First-principles data

At the HSE06 hybrid DFT level, Ni3Mo2O8(SeO3) (space group P-1) shows a calculated band gap of 3.52 eV.